[revPBE] rutile titanium dioxide (#136) (remark: doubtful: it includes the strain energy of another functional's geometry): E − E_anatase = 43.85 meV/atom
[rigid-ion Morse (force field)] fluorite-type SiO2 (Fm-3m): E − E_anatase = 935.5 meV/atom